Simulation summary

Hg$_2$STe (space group R3m, rhombohedral) (+0.75% strain applied along the [11$\bar{2}$0] axis) was studied in Stillinger-Weber (force field), where its volume equals 29.1 Å³/atom.

Within PBE+D3(BJ), Al$_2$SeS (space group P$\bar{3}$m1, trigonal) (lattice fixed to that of Ga$_2$SeS) is found to have an elastic constant C33 of 46.33 GPa, an elastic constant C44 of 12.03 GPa and a Poisson's ratio (Hill average) of 0.246.